Simulation summary

HSE06 (relaxed in HSE06) predicts that one H₂O added to a-Ga-Zn-O (Ga:Zn = 2:1), either as a molecule or as 2 OH (remark: a learned potential made the glass; not checked against measurements, and a related check on crystals missed) has a standard deviation of the dissociation energy into two hydroxyls over sites next to voids of 0.37 eV. PBEsol on HSE06 geometries gives Si at the In position paired with Zn at the In position (Si_In–Zn_In) in bixbyite In₂O₃ (charge +1, spin 1/2, on the In site with 6 O at a mean 2.19 Å and the In site with 6 O at a mean 2.19 Å, about C1 symmetry, nucleus: In with 6 O at 2.12 to 2.33 Å, 2.12 Å from the atom with the most spin) (remark: a lower, rearranged state exists; the isotropic part lacks core polarization) a Fermi contact hyperfine parameter a of ¹¹⁵In of -104 MHz and a b(¹¹⁵In) (A∥ = a + 2b) of -2.45 MHz. rev-vdW-DF2//r²SCAN+rVV10 predicts that the removal of one surface atom as SiI4(g) on I/Si(100), coverage 5.1 I nm⁻², adsorbed on the clean p(2×2) buckled-dimer reconstruction (1.18 nm² supercell) (remark: not checked against measurements; an upper bound) has an energy of removal at the most favourable site found, using surface ligands where any are needed of 5.97 eV. HSE06-D3(BJ)//r²SCAN+rVV10 predicts that the reaction H(g) + NH2* → NH* + H2(g) (abstraction by a radical) at a surface C atom on otherwise H-covered C(001)-2×1 (diamond) (with an H-terminated C neighbour, 1.01 nm² supercell) (remark: not checked against measurements) has an E_ads of the unreacted molecule (negative = bound) of -0.01 eV, a reaction energy from separated reactants to separated products of -0.15 eV, a reaction energy ΔE, separated reactants → adsorbed products (before desorption) of -0.23 eV and an E_des of the gaseous product of 0.07 eV. DD-PBE0 on HSE06 geometries predicts that Ga on Al's site next to a vacancy of Al in θ-Al2O3 (C2/m) (charge -2, spin 1/2, on the Al site with 4 O at a mean 1.77 Å and the Al site with 4 O at a mean 1.77 Å, about C1 symmetry, nucleus: Al with 6 O at 1.81 to 2.09 Å, part of the defect, 6.33 Å from the atom with the most spin) has a ²⁷Al CQ of -11.5 MHz and an integrated spin magnetization in the atom's Voronoi volume of 0.000 electrons. LAK on r²SCAN geometries predicts that a Ga atom (bonded to 4 O; 2.97 Å from the defect) at an O vacancy holding one H (charge +1; as H on metal; the missing O was bonded to 3 In and 1 Zn; nearest metals In at 2.0 Å, Zn at 2.0 Å, In at 2.3 Å, In at 2.4 Å and Ga at 3.2 Å) in amorphous In-Ga-Zn oxide (In:Ga:Zn = 2:1:1) (remark: such values missed their lab check; a learned potential made the glass; the sign means little, as η is near 1) has a ⁷¹Ga QCC (C_Q) of -14.9 MHz. r²SCAN+rVV10//rev-vdW-DF2 predicts that the surface reaction HCOOH_ads → HCOO_ads + H_ads on Rh(211) with 9.4 × 10¹⁴ cm⁻² of preadsorbed CO (supercell area of 1.07 nm²) (remark: the same calculation in rev-vdW-DF2 missed its lab check on clean surfaces' barriers; the slab's lower magnetic state isn't used) has an activation energy from the adsorbed reactant of 1.13 eV, a reverse reaction barrier with respect to separately adsorbed products of 1.08 eV, an apparent activation energy relative to the gas-phase reactant of 0.11 eV and a transition-state destabilization relative to the clean surface, both energies referenced to the gas (positive = less stable) of 0.99 eV. PBEsol predicts that GdScO₃ with the perovskite structure ((110)-oriented film under -2% biaxial strain, Pnma phase, pseudocubic axes with a ≤ b) (remark: the same calculation in r2SCAN+rVV10 missed its lab check; r2SCAN+rVV10 missed a lab check of how strain shifts anatase's soft mode) has an a-axis soft-mode frequency of 166 cm⁻¹, an ω_soft (E ∥ b) of 166 cm⁻¹, a polar soft-mode frequency ωSM along c of 125 cm⁻¹, a ratio of the soft-mode dielectric strength to the ionic permittivity along a of 0.28, a b-axis soft-mode contribution normalized to the b-axis ionic dielectric constant of 0.28 and a fraction of the c-axis ionic permittivity due to the soft mode of 0.65. DD-r²SCAN predicts that B at the Si position paired with an O vacancy (B_Si–V_O) in sinoite (Si₂N₂O) (ground-state configuration in each charge state) (remark: not checked against measurements) has a charge-state +1 relaxation volume, Fermi level pinned to the valence band edge of -3.5 Å3, a relaxation volume in charge state +1 with the Fermi level at the conduction band minimum of 6.7 Å3, a dΔE_f/dε for (001) in-plane biaxial strain (positive in tension), q = +1, εF = 0 at the VBM of 24 meV/% and a strain coefficient of the formation energy for uniaxial stress along [100], tension positive, charge state q = +1, EF = VBM of 24 meV/%. r2SCAN predicts that a Ga atom (bonded to 4 O; 3.55 Å from the defect) at an O vacancy (charge +2; the missing O was bonded to 3 Ga; nearest metals Ga at 1.7 Å, Ga at 2.1 Å, Ga at 2.8 Å, Ga at 3.1 Å and Ga at 3.6 Å) in amorphous Ga2O3 (remark: such values missed their lab check; a learned potential made the glass; includes a lasting rearrangement of the glass) has a ⁷¹Ga QCC (C_Q) of 18.2 MHz and a quadrupolar asymmetry parameter ηQ of 0.78. r2SCAN predicts that an O atom (bonded to 2 In and 2 Ga; 3.71 Å from the defect) at an O vacancy (charge +2; the missing O was bonded to 2 In, 1 Ga and 1 Zn; nearest metals In at 2.4 Å, In at 2.5 Å, Ga at 2.6 Å, Zn at 2.9 Å and Zn at 3.0 Å) in amorphous indium gallium zinc oxide with an atomic ratio of In:Ga:Zn = 3:2:1 (remark: not checked against measurements; a learned potential made the glass; without the cell's charged background, about 0.2 eV higher per unit of positive charge; with the core hole its sign may differ) has an initial-state chemical shift of the O 1s binding energy from its mean in the defect-free film of 0.26 eV and an initial-state O 1s core-level shift (CLS) from the same atom's binding energy in the pristine structure of 0.11 eV. HISS predicts that a C3≡Si• dangling bond near the Al₂O₃/4H-SiC(0001) interface (0.8 Å into the 4H-SiC from interface 1, the Si face, (0001), of 4H-SiC against Al2O3, total charge 0, reaction: Si• + NH3 → Si-NH2 + H) (remark: one path at one site in one model; an end point may not be fully relaxed; the path dips below its start; not checked against measurements) has an energy change from the isolated neutral dangling bond and gaseous NH₃ to the initial state of 0.20 eV. rev-vdW-DF2 predicts that the reaction Ru(hfac)2(CO)2* → Ru(CF3C(O)CC(CF3)O)(hfac)(CO)2* + H* on Ru(0001) precovered with 0.6 hfac per nm² (1.59 nm² cell, hfac: hexafluoroacetylacetonate) (remark: this method missed its lab check on clean surfaces' barriers; an adsorbed state may be short-lived) has an activation energy from the adsorbed reactant of 0.88 eV. r2SCAN predicts that Cl at the C position paired with P at the C position (Cl_C–P_C) in 4H-SiC (4H polytype, charge 0, Cs symmetry, local vibrational mode: the highest of 3, mainly a stretch of Si-P, in a phonon gap) has a polar angle θ of the displacement relative to c (defect P) of 64 degrees. r²SCAN+rVV10 predicts that the reaction N-H* + N-Ta(NH2)4* → (N)2Ta(NH2)3* + NH3 (condensation; following N-H* + TaCl5 → N-TaCl4* + HCl and then N-TaCl4* + NH3 → N-TaCl3(NH2)* + HCl and then N-TaCl3(NH2)* + NH3 → N-TaCl2(NH2)2* + HCl and then N-TaCl2(NH2)2* + NH3 → N-TaCl(NH2)3* + HCl and then N-TaCl(NH2)3* + NH3 → N-Ta(NH2)4* + HCl; the grafted Ta is bonded to one N of the surface) on AlN(10-10) with adsorbed NH₂ (one per top Al) and H (one per top N) (0.93 nm² supercell) (remark: a surface group had already gained or lost an atom, unlike in the equation; the initial surface has a lower form; the starting fragment isn't quite the equation's) has a ΔZPE of reaction (to separated products) of -0.04 eV. r²SCAN+rVV10 on rev-vdW-DF2 geometries predicts that an ordered monolayer of the thiol C12H26S (R-SH → RS* + ½ H2, R = dodecyl) on clean RuAl(110) surface (packing density 5.32 molecules/nm², 2 per supercell) (remark: this kind of calculation missed its lab check; r2SCAN+rVV10's magnetism here may be an artefact; such changes were mostly too negative) has a work-function modification Δϕ due to the coating of -1.45 eV. PBEsol on HSE06 geometries predicts that Al at the Hf position paired with Ti at the Hf position (Al_Hf–Ti_Hf) in baddeleyite-type HfO₂ (q = 0, S = 1/2, approximately C1 symmetry) (remark: a lower, rearranged state exists) has a summed spin population Σρ(Al) of -0.01 electrons, a summed spin population Σρ(Hf) of -0.02 electrons, a summed spin population Σρ(O) of 1.05 electrons and a summed spin population Σρ(Ti) of -0.02 electrons. r²SCAN with HSE06 band edges gives La at the Ce position (La_Ce) in ceria (CeO₂) (Fm-3m, cubic) (remark: less sure for a partly filled d or f shell; r2SCAN misplaces the host's 4f levels; the host's gap may be too narrow; this method missed its lab check) a transition level (+/−) above Ev of 0.79 eV and a transition level (+/−) below Ec of 2.84 eV. HSE06 predicts that near-interfacial H_i defect in an a-Y₂O₃/a-SiO₂ stack (d = 5.6 Å into a-Y₂O₃ (interface 2), coordination 1 O + 1 Y for charge +1 and 4 Y for charge -2) (remark: one site in one model; its depth differs with its charge; this method missed its lab check) has a +1/-1 trap level above the valence band edge of amorphous Y₂O₃ of 2.83 eV, a (+1/-1) charge transition level below the CBM of amorphous Y₂O₃ of 2.33 eV, a +1/-1 trap level above the valence band edge of amorphous SiO₂ of 4.49 eV and a (+1/-1) charge transition level below the CBM of amorphous SiO₂ of 2.98 eV. LAK on r²SCAN geometries predicts that an O atom (bonded to 2 In and 2 Zn at 2.02 to 2.10 Å) in amorphous In-Ga-Zn oxide (In:Ga:Zn = 3:1:1) (defect-free, quenched sample 5) (remark: such values missed their lab check; a learned potential made the glass) has a ¹⁷O NMR quadrupolar coupling parameter C_Q of 2.07 MHz. TASK predicts that H_i near the Al₂O₃/Al₀.₂₅Ga₀.₇₅N(0001) interface (in a-Al₂O₃, 4.6 Å from interface 2 with the N face (000-1) of Al₀.₂₅Ga₀.₇₅N, relaxed with 1 O bond(s) at charge +1 and 2 Al bond(s) at charge -1) (remark: one site in one model; shallow levels aren't counted; its depth differs with its charge) has a most stable defect charge state with the Fermi energy at the valence-band maximum of Al₀.₂₅Ga₀.₇₅N of 1 e and a stable charge state at the CBM of Al₀.₂₅Ga₀.₇₅N of -1 e. r²SCAN on HSE06 geometries predicts that Hg at the Ge position (Hg_Ge) in rutile GeO₂ (P4₂/mnm, tetragonal) (charge -1, spin 1/2, about D2h symmetry, nucleus: Ge with 6 O at 1.78 to 1.93 Å, 3.5 Å from the atom with the most spin, mean of 4 alike) (remark: the isotropic part lacks core polarization) has an isotropic hyperfine coupling A_iso of the ⁷³Ge nucleus of 1.57 MHz and a ⁷³Ge axial hyperfine parameter b (defined by A∥ = a + 2b) of -0.05 MHz. RPBE on rescaled rev-vdW-DF2 geometries predicts that a single Ta-for-Ti substitution 4.6 Å deep in the Si/Ti-terminated C54-TiSi₂(131) slab (axes chosen so that a < b < c) (remark: the same calculation in rev-vdW-DF2 missed its lab check on pure metals) has a formation energy of substitutional Ta on the Ti site (referenced to the elemental solids) of 0.15 eV. G0W0@ωB97X-D3(BJ)//ωB97X-D3(BJ) predicts that gaseous MoCp2(OMe)2 (name: bis(cyclopentadienyl)dimethoxomolybdenum) (remark: not checked against measurements) has an IE of occupied level 1, numbered from the top with degenerate levels merged of 6.3 eV, an IE of occupied level 2, numbered from the top with degenerate levels merged of 7.7 eV, an IE of occupied level 3, numbered from the top with degenerate levels merged of 8.3 eV, an IE of occupied level 4, numbered from the top with degenerate levels merged of 8.7 eV, an IE of occupied level 5, numbered from the top with degenerate levels merged of 9.2 eV and an IE of occupied level 6, numbered from the top with degenerate levels merged of 9.8 eV. PBE0-D3(BJ) on r²SCAN+rVV10 geometries predicts that the reaction Si-C + H2S → Si-SH + H-C of one molecule with one Si-C bond in a-SiOCN containing 11 at.% H (Si₄₀O₄₀N₁₈C₁₀H₁₄ cell) (bond length 2.03 Å, one bond selected for a low transition-state energy, attacked Si (CN: 1 O, 1 N, 2 C), leaving C (CN: 4 Si) at 99°, 115° and 116° to the Si–C bond) (remark: the same calculation in r2SCAN+rVV10 missed its lab check on reaction energies; the glass is a bond-switching model) has an energy of the product minus that of the free molecule plus the empty glass of 0.16 eV. PBEsol on rescaled r²SCAN geometries gives the V_N–C complex in trigonal Nb₂N (P-31m, trigonal) (the lowest of the inequivalent N sites, C coordinated by 6 Nb, vacancy formation included, C supplied by CH₄ releasing H₂, removed N to the pure element) (remark: not checked against measurements) an energy of solution ΔE_sol (ZPE not included) of 2.62 eV and a solution energy including r2SCAN zero-point energy of 2.09 eV. r²SCAN on HSE06 geometries predicts that C at the O position paired with Sr at the Zr position (C_O–Sr_Zr) in monoclinic ZrO₂ (defect charge +1, S = 1/2, O position (3 × Zr, d_avg = 2.09 Å), ~C1 point symmetry) (remark: this charge is never the stable one) has a summed spin population Σρ(C) of 0.56 electrons, a summed spin population Σρ(O) of 0.29 electrons, a summed spin population Σρ(Sr) of 0.01 electrons and a summed spin population Σρ(Zr) of 0.14 electrons. LAK on r²SCAN geometries gives an O atom (bonded to 1 In, 1 Ga and 1 Zn; 2.85 Å from the defect) at an O vacancy with one H 2.7 Å away (charge -1; as H on metal; the missing O was bonded to 2 In and 2 Zn; the metals nearest to the vacant site are In at 1.7 Å, Zn at 1.9 Å, In at 2.0 Å, Zn at 2.7 Å and Ga at 3.6 Å) in amorphous In-Ga-Zn oxide (In:Ga:Zn = 5:1:6) (remark: such values missed their lab check; a learned potential made the glass; it may ionize in a larger cell; metals trap two of the electrons, and in HSE06 such forms are almost never as stable as charge +1; the sign means little, as η is near 1) a ¹⁷O NMR quadrupolar coupling parameter C_Q of -4.86 MHz. optB88-vdW//rev-vdW-DF2 predicts that the surface step AlH(CH₃)₂(ads) → AlH(CH₃)(ads) + CH₃(ads) on Al/Ni-terminated NiAl(110) with a preadsorbed CH₃ coverage of 7.5 nm⁻² (supercell area of 0.94 nm²) (remark: the same calculation in rev-vdW-DF2 missed its lab check on clean surfaces' barriers; the layer rearranges into a lower form than its reference; the barrier may be far too high, as the path may not begin at the reactant's lowest pose; counts from the reactant's rearranged layer; the top may be too high, as its layer is in a higher form than the reactant's) has a reverse reaction barrier with respect to separately adsorbed products of 0.98 eV. PBEsol on HSE06 geometries gives Cd at the Ga position paired with In at the Ga position (Cd_Ga–In_Ga) in wurtzite GaN (charge 0, spin 1/2, about Cs symmetry, nucleus: Ga with 4 N at 1.93 to 1.95 Å, 1.95 Å from the atom with the most spin, mean of 2 alike) (remark: the isotropic part lacks core polarization) an isotropic hf interaction constant a of ⁶⁹Ga of -42.4 MHz and an axial hyperfine coupling constant b of ⁶⁹Ga (with A∥ = a + 2b) of 1.47 MHz. B3LYP-D4/C-PCM predicts that the intermediate in the aqueous cleavage of the Si-O bond of Si(CH3)2F-OSiH3 (a cluster model of a low-k organosilicate) by water (helped by H3PO4) (3 further explicit waters, etchant at 1 mol/L, associative path; at this point: adduct) has a r(Si–O_leaving) of 1.701 angstrom. TASK predicts that V_O–N complex near the a-ZrO₂/a-Al₂O₃ interface (distance from interface 1 into the amorphous Al₂O₃: 0.1 Å) (remark: one site in one model; a metastable level in HSE06; the same calculation in HSE06 missed its lab check) has a +1/0 trap level above the valence band edge of amorphous ZrO₂ of 1.94 eV.